| Compound | Symmetry | Method | Formation energy [eV per atom] |
|---|---|---|---|
| Hg2Nb2O7 | Fd-3m | r2SCAN+rVV10 | -2.05 |
| RuIr₃Te₈ | No. 164 | r²SCAN | -0.25 |